Computed values

compound; space group; method; mean Sr Bader volume [Å3]; mean Ni Bader volume [Å3]; mean Ga Bader volume [Å3]
Sr3Ni4Ga4; I-43m; DFT-r2SCAN; 18.9; 16.6; 22.5